the aqueous oxidation of the Si-H bond of Si(OH)-H on an edge of a ten-atom cage cut from silicon and capped with H, as on a (100) face (a cluster model of silicon) by HO2⁻ (microsolvated by 3 additional H2O, c(etchant) = 1 mol/L, oxidation in multiple steps) was studied in ωB97M-V/SMD//B3LYP-D4 (remark: this method missed its lab check; probably too high, as this functional overestimates saddles with a long O-O bond), where its activation free energy at 25 °C (largest rise from the reactants or any earlier minimum) equals 61.2 kJ/mol, its log10 of the per-bond transition state theory rate in s⁻¹ at 25 °C in 1 M etchant equals 2.1 and its per-bond log_10(k_TST/L mol⁻¹ s⁻¹) at 25 °C in the dilute limit equals 4.2.
the gas-phase ligand exchange AlF3 + Si2H6 → AlHF2 + SiH3SiH2F was studied in transition-state theory with Eckart tunneling on ωB97M-V//ωB97X-D3(BJ) (remark: not checked against measurements), where its log10 of the per-collision reaction probability at 100 °C in the high-pressure limit equals -8.9, its log10 of the per-collision reaction probability at 200 °C in the high-pressure limit equals -8.0, its log10 of the per-collision reaction probability at 300 °C in the high-pressure limit equals -7.4 and its log10 of the per-collision reaction probability at 400 °C in the high-pressure limit equals -6.9.
the gas-phase reaction Si(CH3)3(NHSi(CH3)3) + SiH(NH2)3 → SiH(CH3)3 + Si(CH3)3(NHSi(NH2)3) (second reactant: a molecular model of a hydride on nitride; surface modeled: silicon nitride) was studied in PW6B95-D3(BJ)//ωB97X-D3(BJ) (remark: not checked against measurements), where its enthalpy barrier at 298 K with respect to the free reactants on the singlet potential energy surface equals 121.5 kJ/mol.
the gas-phase dissociative ionization e⁻ + MoPhF5 → MoPhF4 + F⁺ + 2 e⁻ was studied in B2GP-PLYP-D3(BJ)//ωB97X-D3(BJ) (remark: not checked against measurements), where its E_th (thermochemical, 0 K) equals 20.40 eV.
Within HSE06, niobium incorporated on the carbon sublattice (Nb_{C}) in 4H-SiC (Wyckoff 2a site with 4 Si neighbours, mean distance 1.89 Å, chemical potentials set to the elemental phases) (remark: a hybrid suits this metal reservoir poorly; not checked against measurements) is found to have a defect formation energy with E_F halfway between the VBM and CBM of 7.90 eV, an equilibrium charge state for a mid-gap Fermi level of 1 e, a formation energy (charge +3, Fermi level at VBM) of 4.75 eV, a formation energy (charge +2, Fermi level at VBM) of 5.01 eV, a formation energy (charge +1, Fermi level at VBM) of 6.33 eV and a formation energy (charge 0, Fermi level at VBM) of 8.82 eV.
Within LDA, a 4-layer stack of MoSe2 in AbA BcB AbA BcB stacking (sites lettered from the bottom, anions in capitals, doped by two symmetric gates, carriers at 300 K, atoms held fixed) (remark: not checked against measurements) is found to have a n_1/n_tot (layers numbered from the bottom) at electron doping n_tot = 0.3×10¹³ cm⁻² of 0.16, a n_2/n_tot (layers numbered from the bottom) at electron doping n_tot = 0.3×10¹³ cm⁻² of 0.30, a n_3/n_tot (layers numbered from the bottom) at electron doping n_tot = 0.3×10¹³ cm⁻² of 0.39, a n_4/n_tot (layers numbered from the bottom) at electron doping n_tot = 0.3×10¹³ cm⁻² of 0.14, a n_1/n_tot (layers numbered from the bottom) at electron doping n_tot = 1×10¹³ cm⁻² of 0.18 and a n_2/n_tot (layers numbered from the bottom) at electron doping n_tot = 1×10¹³ cm⁻² of 0.29.
Within ωB97M-V//ωB97X-D3(BJ), gaseous [ZnF2]2 (name: zinc difluoride dimer) is found to have a F 2p character of the orbital vacated on vertical ionization of 90 %, a Zn 3d character of the orbital vacated on vertical ionization of 10 % and a r.m.s. radius of the orbital that loses an electron on vertical ionisation of 3.0 Å.
Within ωB97X-D3(BJ), the homogeneous gas-phase ligand metathesis NbI5 + SiH3N(CH3)2 → Nb(N(CH3)2)I4 + SiH3I is found to have a length of the reacting Nb–I bond in the first reactant of 2.60 Å, a first-reactant Mayer bond order for the Nb–I bond that undergoes reaction of 1.27, a Hirshfeld atomic charge on niobium in reactant 1 of 0.46 e, a Si–N interatomic distance for the bond undergoing reaction in the second reactant of 1.72 Å, a MBO of the reacting Si–N bond in reactant 2 of 1.11 and a net atomic charge of Si in the second reactant from Hirshfeld analysis of 0.34 e.
Within r²SCAN, an O atom (bonded to 2 Ga and 2 Zn; 3.01 Å from the defect) at interstitial H (charge +1; as a hydroxyl; nearest metals In at 2.5 Å, Ga at 2.7 Å, In at 2.7 Å, In at 2.9 Å and Ga at 2.9 Å) in amorphous In-Ga-Zn oxide (In:Ga:Zn = 2:1:2) (remark: not checked against measurements; a learned potential made the glass; without the cell's charged background, about 0.2 eV higher per unit of positive charge; with the core hole its sign may differ) is found to have an initial-state oxygen 1s core-electron binding energy minus its mean value in the film without defects of 0.46 eV and an initial-state contribution to the O 1s binding energy shift, referenced to the same atom with no defect present of 0.06 eV.
the gas-phase reaction TeH(nPr) → TeH + nPr was studied in ωB97M(2)//PBE0-D3(BJ) (remark: spin-orbit coupling is treated only roughly), where its BDE_298 equals 221.3 kJ/mol.
The reaction [C5H7O2]* + HfCp(NMe2)3 → NMe2* + [C5H7O2]Hf(C5H5)(NMe2)2* (HfCp(NMe2)3 = (cyclopentadienyl)tris(dimethylamido)hafnium) at a full inhibitor layer of acetylacetone (enol) (bound by Hacac → C5H7O2* + ½ H2; 2.7 per nm²) on bare W(110) (1.48 nm² cell, gas at 10 Pa) was studied in transition-state theory on r2SCAN+rVV10 (remark: not checked against measurements; from a constrained structure, not a true saddle; with estimated vibrations), where its log10 of the pre-exponential factor for the reaction from the adsorbed state in s⁻¹ at 250 °C equals 8.2 and its log10 of the forward rate constant from the adsorbed state (s⁻¹) at 250 °C equals -35.2.
Within scalar-relativistic PBE0, a two-atom system of uncharged Ca and Fe in free space (most stable electronic state found, E = 0 for the dissociated atoms) (remark: not checked against measurements) is found to have an interatomic potential energy U(r) at r = 0.5 Å of 990.5 eV, an interatomic potential energy U(r) at r = 0.6 Å of 530.0 eV, an interatomic potential energy U(r) at r = 0.7 Å of 285.9 eV, an interatomic potential energy U(r) at r = 0.8 Å of 162.6 eV, an interatomic potential energy U(r) at r = 0.9 Å of 96.90 eV and an interatomic potential energy U(r) at r = 1 Å of 59.60 eV.
the third transition state in the aqueous oxidation of the Si-Si bond of Si(OH)-Si at a corner of a ten-atom cage cut from silicon and capped with H, as on a (111) face (a cluster model of silicon) by H2O2 (3 further explicit waters, etchant at 1 mol/L, multistep oxidation; at this point: Si-O forms, Si-Si breaks, O-O breaks and 2 H transfers) was studied in B3LYP-D4/C-PCM, where its internuclear distance of the scissile Si–Si bond to the leaving group equals 2.485 Å and its absolute value of the imaginary frequency equals 191 1/cm.
The sulfur–vacancy pair (v_{Si}–S_{Si}) in c-Si (charge +1, spin 1/2, about Cs symmetry, nucleus: Si with 4 Si at 2.35 to 2.36 Å, 3.81 Å from the atom with the most spin) was studied in PBEsol on HSE06 geometries (remark: the isotropic part lacks core polarization), where its ²⁹Si isotropic hyperfine coupling constant equals -18.7 MHz and its anisotropic part b of the silicon-29 hyperfine interaction (where A∥ = a + 2b) equals -4.28 MHz.
Within HSE06-D3(BJ)//r2SCAN+rVV10, the reaction O-H* + HfCl4 → O-HfCl3* + HCl on hydroxylated wurtzite ZnO(0001), with 5.6 bridging OH per nm² (1.08 nm² cell) (remark: r2SCAN+rVV10 missed its lab check on barriers; includes a rearrangement of the surface; other bonds change too; the polar slab has an unscreened field) is found to have an activation barrier from the adsorbed state of 0.99 eV.
CaCu2Si2 (I4/mmm, no. 139) (cell and coordinates from the r²SCAN meta-GGA) was studied in r2SCAN + Boltzmann transport with a constant mean free path (remark: not checked against measurements), where its transverse Lorentz-force magnetoresistance Δρ/ρ (mean over three axes, B × MFP = 100 T nm) equals 0.49 %, its transverse Lorentz-force magnetoresistance Δρ/ρ (mean over three axes, B × MFP = 1000 T nm) equals 19 %, its longitudinal orbital MR (three-axis average, field × mean free path = 100 T nm) equals 0.20 % and its longitudinal orbital MR (three-axis average, field × mean free path = 1000 T nm) equals 9.1 %.
the reaction Mo(CH2CHCH2)Cp(CO)* → Mo(CH2CHCH2)(CO)* + (Cp)* on Mo(321) was studied in r2SCAN+rVV10//rev-vdW-DF2 (remark: the same calculation in rev-vdW-DF2 missed its lab check; the saddle is mainly another motion than the bond's breaking), where its activation barrier relative to the adsorbed reactant equals 0.20 eV.
Mn replacing Ti at the coherent interface between C54-TiSi2(001) and O-terminated α-quartz SiO2(0001) (one solute atom per 0.59 nm², matched at 1:1 surface cells, rotated by 0.1°, SiO2 strained by -2.9% and -3.4%, with a the shortest axis and c the longest) was studied in PBEsol (remark: the same calculation in r2SCAN missed its lab check; an idealized interface, with no sites tried inside the SiO2; the fracture surfaces are metastable; the conductor would break within itself first; the bare oxygen-rich face may have a lower form), where its effect of solute on work of separation, per solute atom, Rice-Wang (positive = cohesion-enhancing, negative = embrittling), TiSi2-side fracture surface carrying the solute equals -0.47 eV.
gaseous ReH2 (name: rhenium dihydride) was studied in PBE0-D3(BJ)//ωB97X-D3(BJ) (remark: a ground state's spin is unsure), where its electronic energy of the S = 3/2 state relative to the S = 5/2 state equals 0.25 eV.
Within r²SCAN, SiO2 (P3121) (α-quartz structure, in tension along [10-1-1], other stresses relaxed) (remark: the indices depend on the axes' setting, which may be turned 180° about c from the usual one) is found to have a volume strain ε_V in tension at ε = 1% of 1.1 %, a volume strain ε_V in tension at ε = 2.5% of 3.0 %, a volume strain ε_V in tension at ε = 3.8% of 4.6 %, a volume strain ε_V in tension at ε = 4.4% of 5.6 % and a volume strain ε_V in tension at ε = 4.7% of 6.0 %.
C15 Au2Pb (cell and coordinates from the r²SCAN meta-GGA) was studied in r2SCAN + spin-orbit coupling + Boltzmann transport with a constant relaxation time (remark: the same calculation in r2SCAN missed its lab check on Hall coefficients for a constant mean free path), where its ordinary Hall effect (OHE) coefficient at 295 K (weak field, negative for electrons) equals -39.9 ×10⁻¹⁰ m³/C.
Within r2SCAN on HSE06 geometries, germanium incorporated on the nitrogen sublattice (Ge_{N}) in alpha-GaN (charge +2, spin 3/2, about C3v symmetry, nucleus: N with 4 Ga at 1.90 to 1.97 Å, 3.2 Å from the atom with the most spin, mean of 3 alike) (remark: in a test radical the isotropic part was over 25% off the all-electron value) is found to have an isotropic ¹⁴N hfcc of 4.44 MHz and an axial part b of the ¹⁴N hyperfine interaction (A∥ = a_iso + 2b) of 1.69 MHz.
Within RPBE//PBE0-D3(BJ), the gas-phase reaction Al(C2H5)2(MeCp) → Al(MeCp) + CH3CH2CH2CH3 (remark: not checked against measurements) is found to have an enthalpy of reaction at 298 K of -18.7 kJ/mol.
a single B adatom on Cu(111) was studied in RPBE (remark: the same calculation in r2SCAN+rVV10 missed its lab check on barriers), where its activation energy for adatom hopping along the easiest direction equals 0.092 eV.
the reaction C2H6* → C2H5* + H* on Ru(0001) was studied in harmonic transition-state theory on optB88-vdW//rev-vdW-DF2 (remark: the same calculation in rev-vdW-DF2 missed its lab check on barriers), where its log10 of the forward rate coefficient in s⁻¹ at 200 °C equals 6.1, its log10 of the forward rate coefficient in s⁻¹ at 300 °C equals 7.2, its log10 of the forward rate coefficient in s⁻¹ at 400 °C equals 8.0, its log10(k_rev/s⁻¹) at 300 °C, per site at unit coverages equals 6.6 and its log₁₀ of the surface reaction probability per collision from the gas phase at 300 °C equals -4.4.
Within dielectric-dependent range-separated hybrid r2SCAN, Sn-site P in free-standing 1T-SnS2 single layer is found to have a thermodynamically stable charge state with the Fermi level at mid-gap of 1 e, an upper end of the range of stable charges of 1 e and a most negative thermodynamically stable charge of -1 e.
Within r²SCAN, an O atom (bonded to 2 In, 1 Ga and 1 Zn; 2.44 Å from the defect) at interstitial H (charge -1; as H on metal; nearest metals Zn at 1.8 Å, In at 2.0 Å, In at 2.1 Å, Zn at 3.2 Å and In at 3.3 Å) in amorphous InGaZnO_x (In/Ga/Zn molar ratio 10/1/1) (remark: not checked against measurements; a learned potential made the glass; usually not the lowest form at this charge; without the cell's charged background, about 0.2 eV higher per unit of positive charge; with the core hole its sign may differ) is found to have an initial-state oxygen 1s core-electron binding energy minus its mean value in the film without defects of 0.08 eV and an initial-state contribution to the O 1s binding energy shift, referenced to the same atom with no defect present of -0.24 eV.
An inhibitor layer of tris(dimethylamino)(methyl)silane (bound by SiMe(NMe2)3 + H* → SiC5H15N2* + C2H7N) on amorphous HfO2 film surface with an areal OH density of 6.7/nm² (1.19 nm² surface unit cell) was studied in r2SCAN+rVV10 (remark: this method missed its lab check on layers' densities and losses; one patch of a glass that a learned potential made; this layer may not form), where its reaction energy per newly adsorbed molecule as the surface density rises from 0 to 0.8 molecules/nm² equals -1.47 eV, its reaction energy per newly adsorbed molecule as the surface density rises from 0.8 to 1.7 molecules/nm² equals -1.45 eV and its reaction energy per newly adsorbed molecule as the surface density rises from 1.7 to 2.5 molecules/nm² equals -0.50 eV.
Within HSE06, wurtzite GaN with Sr on 8.33% of the cation sites and Ti on 8.33% of the cation sites (stress-free, one quasi-random Ga40Sr4Ti4N48 cell, single domain) (remark: not checked against measurements) is found to have a C11 of 296 GPa, a C12 of 128 GPa, a C13 of 104 GPa, a C33 of 309 GPa and a C44 of 81 GPa.
Within r2SCAN + T-matrix and Boltzmann transport, interstitial Li in zinc-blende GeSi (F-43m) (ordered model, charge +1, no free-carrier scattering, 1e20 defects/cm³) (remark: this method missed its lab check on dopants that give free carriers; the real, disordered material conducts heat much less well) is found to have a κ_ph at T = 200 K of 159 W/(m K), a κ_ph at T = 400 K of 81.4 W/(m K) and a κ_ph at T = 600 K of 54.4 W/(m K).
Within ωB97M-V without VV10//ωB97X-D3(BJ), gaseous SnMe3(OiPr) (name: isopropoxotrimethyltin) is found to have a total dipole moment of 1.81 D.
Within harmonic transition-state theory on RPBE//rev-vdW-DF2, the H-transfer step from adsorbed CHCHCHCHCO to the Co(0001) surface, CHCHCHCHCO* → CCHCHCHCO* + H* is found to have a log10 of the forward rate coefficient in s⁻¹ at 200 °C of 9.4, a log10 of the forward rate coefficient in s⁻¹ at 300 °C of 10.1, a log10 of the forward rate coefficient in s⁻¹ at 400 °C of 10.6 and a log10(k_rev/s⁻¹) at 300 °C, per site at unit coverages of 8.7.